rev-vdW-DF2 gives Ag in place of one Ti atom 1.0 Å below the Si-terminated C49-TiSi2(021) surface (axes a < c < b, Ag relaxes off the site) (remark: this method missed its lab check on pure metals; the real surface would probably be partly covered by its own adatoms) a substitution energy (Ag taken from solid Ag, Ti returned to solid Ti) of 2.45 eV and a segregation energy (from the like site 4.5 Å deep, negative if this site is favored) of -1.68 eV.
RPBE on rescaled rev-vdW-DF2 geometries gives substitutional Sc at the Ni site 4.0 Å below the Ni/Si-terminated NiSi(111) surface (lattice parameters b < a < c) (remark: the same calculation in rev-vdW-DF2 missed its lab check on pure metals; metastable, as a structure with a displaced host atom lies lower) a substitution energy (Sc taken from solid Sc, Ni returned to ferromagnetic solid Ni) of 1.75 eV.